Simulation summary

We ran r²SCAN+D3(BJ) on 4H-SnS2 [P63mc] (-1% biaxial strain in the (0001) plane) and found that its volume per atom is 22.7 A^3/atom. When arsenic(III) selenide [C2/m] (-3% [100] uniaxial strain) is calculated with vdW-DF3-opt2, the calculated lowest direct bandgap is 0.603 eV. In experiments on unstrained As2Se3 (phase not stated), the smallest direct gap is 2.2 eV (single crystal, optical absorption and photoconduction). When InTaMg$_2$ [P4/mmm] is calculated with hybrid DFT (HSE06), the electronic density of states near the Fermi level (within about 0.2 eV) is 0.269 states/eV per atom, the Fermi-surface average of v$_F$ is 6.041 10⁵ m/s, the polycrystalline shear modulus in the Voigt-Reuss-Hill approximation is 60.22 GPa, the VRH Young's modulus is 147.2 GPa, the elastic stiffness c11 is 157.6 GPa and the elastic stiffness c12 is 71.14 GPa. We ran BEEF-vdW on AlIn$_3$As$_2$Sb$_2$ [Cmm2] (+1% [010] uniaxial strain) and found that its volume per atom is 32.0 A^3/atom. We ran hybrid DFT (HSE06) on Ta$_2$Ca$_4$O$_9$ [P6$_3$/m] and found that its lowest ω$_{opt}$(Γ) (< 0 if imaginary) is -79.92 cm^-1. When Ni$_4$PtZr [F$\bar{4}$3m] is calculated with EAM (force field), the bulk modulus B is 190 GPa. We ran hybrid DFT (HSE06) on Ag$_3$In [Pmmm] (remark: doubtful: it includes the strain energy of another functional's geometry) and found that its E$_f$ is -0.03 eV per atom. We ran DFT-PBEsol on Ga$_3$AlN$_2$P$_2$ [P3m1] and found that its E$_f$ is -0.28 eV per atom. When BeAl2SiP4 [I-42m] is calculated with PET-OMat-S (machine-learned potential), the volume per atom is 18.9 A^3/atom. When Pt2NiGa [P4/mmm] (+2.25% shear strain between [001] and [100]) is calculated with DFT-PBEsol, the lowest ω$_{opt}$(Γ) (< 0 if imaginary) is 72.03 cm^-1. We ran PET-OMat-S (machine-learned potential) on Al$_3$NiW$_2$ [R$\bar{3}$m] (same cell size and shape as Ta$_2$NiAl$_3$) (remark: without LO-TO splitting) and found that its maximum zone-center phonon frequency (no LO-TO splitting) is 541 cm^-1. We ran optB88-vdW on NiAs-type aluminum monophosphide [P6$_3$/mmc] (2 GPa) and found that its electronic density of states near the Fermi level (within about 0.2 eV) is 0.172 states/eV per atom and its Fermi-surface average of v$_F$ is 5.753 10⁵ m/s. We ran hybrid DFT (HSE06) on lutetium(III) oxide [Pnma] and found that its calculated lowest direct bandgap is 4.418 eV. In the lab, Lu2O3 (Ia-3) shows a band gap of 5.5 eV. When Pd$_4$Mo [I4/m] is calculated with hybrid DFT (HSE06), the bulk modulus B is 220 GPa. When Ga$_2$SSe$_2$ [Imm2] is calculated with mBJ, the electron band mass is 0.26 m_e. We ran DFT (r2SCAN) on Ga$_7$Sb$_5$As$_2$ [R3m] (1 GPa) and found that its volume per atom is 26.6 A^3/atom. When Mg$_2$BaSeS$_2$ [Immm] (+1.5% [001] uniaxial strain) is calculated with PET-OMat-S+D3(BJ) (machine-learned potential), the elastic strain energy is 1.454 meV per atom and the axial stress under uniaxial loading (tensile positive) is 1.275 GPa. When AlGaCo$_2$ [Fm$\bar{3}$m] is calculated with HISS, the electronic density of states near the Fermi level (within about 0.2 eV) is 0.216 states/eV per atom and the Fermi-surface average of v$_F$ is 3.982 10⁵ m/s. We ran DFT-PBEsol on GaInLi$_2$O$_4$ [I$\bar{4}$] (12 GPa) and found that its lowest ω$_{opt}$(Γ) (< 0 if imaginary) is 135.6 cm^-1. When Ca$_2$OTe [P4/nmm] is calculated with DFT-PBEsol, the calculated band gap is 1.72 eV. When ScTlF$_6$ [R$\bar{3}$] is calculated with hybrid DFT (HSE06) (remark: doubtful: two programs disagree under PBEsol), the lowest ω$_{opt}$(Γ) (< 0 if imaginary) is 49.91 cm^-1. When Ga$_2$CuPd$_2$Sc [P$\bar{3}$m1] is calculated with DFT-PBEsol, the volume per atom is 15.2 A^3/atom. When In2AlP3 [P3m1] is calculated with DFT (r2SCAN), the volume per atom is 23.9 A^3/atom. We ran DFT-PBEsol on VZrHf$_2$N$_4$ [P3m1] and found that its bulk modulus B is 278 GPa. When KRb3H4Po4 [Imm2] is calculated with HISS (remark: doubtful), the calculated band gap is 0.65 eV. We ran DFT-PBEsol on CsRbK4Te2H2 [I4/mmm] (remark: without LO-TO splitting) and found that its maximum zone-center phonon frequency (no LO-TO splitting) is 861 cm^-1. We ran LAK on CrMoW$_2$ [Fm$\bar{3}$m] (same cell size and shape as V$_2$MoCr) and found that its net spin moment is 0.06 μB per atom. We ran MACE-MPA-0 (machine-learned potential) on SnCa$_2$SrO [P4/mmm] and found that its elastic stiffness c44 is 42.61 GPa, its Hill-averaged Poisson ratio is 0.208, its polycrystalline longitudinal sound velocity is 5.175 km s⁻¹, its polycrystalline transverse sound velocity is 3.143 km s⁻¹ and its elastic-constant Debye temperature T$_D$ is 356.0 K. We ran DFT-PBEsol on MgLiKS$_2$ [I$\bar{4}$m2] and found that its bulk modulus B is 27 GPa. We ran OFR2 on Al$_3$Rh$_2$Nb [P4/mmm] (+2% (001) biaxial strain) and found that its calculated band gap is 0.00 eV. We ran DFT-PBEsol on Sn$_3$C [P$\bar{3}$m1] and found that its calculated density is 6.645 g/cc, its mean nearest-neighbour (NN) spacing is 2.368 Å, its unit-cell parameter a is 3.449 Å, its lattice parameter c is 17.86 Å and its first-shell ⟨d⟩ at the Sn site is 2.715 Å. We ran r²SCAN+SOC on Ta8Ga [I4/mmm] and found that its calculated band gap is 0.00 eV.